Simulation summary

[HSE06 ΔSCF on r2SCAN+rVV10 geometries] amorphous Al₂O₃ surface with F at an areal density of 7.2 atoms/nm², surface Al atom (bonded to 3 O, and to F of the adsorbate; 2.8 Å below the adsorbate-free surface's top heavy atom) beside reacted XeF2 (split into Xe (with no bond to the surface) and 2 × F (on Al)), at a coverage of 0.90/nm² (remark: its lab check passed, but had no case like this; one small patch, and a learned potential made the glass; the surface is metastable, as it has a lower form; other products may be lower): Al 2p3/2 binding energy shift relative to the substrate peak = 1.03 eV